* CaYAuSn (F-43m), (110) surface, 12.9 Å film: LDA work function 3.66 eV
* Zn4AgAu5(110) surface (P4/mmm, no. 123), film thickness 4.3 Å: r2SCAN density of states within about 0.2 eV of the Fermi level 0.326 states/eV per atom
* Al6RuIrTa4 (P-3m1, no. 164): PBEsol+DMFT calculated band gap 0.00 eV
* MnCrVGe(110) surface (F-43m, no. 216), film thickness 4.1 Å: r2SCAN+rVV10 (remark: doubtful) magnetic moment 0.97 μB per atom